Simulation summary

Within harmonic transition-state theory on rev-vdW-DF2, the reaction MoHCp2* → MoH(Cp)* + (Cp)* on Mo(111) (remark: this method missed its lab check on barriers) is found to have a log₁₀(k_−1/s⁻¹), reverse step, per site with θ = 1 for each reacting adsorbate, T = 300 °C of 4.6.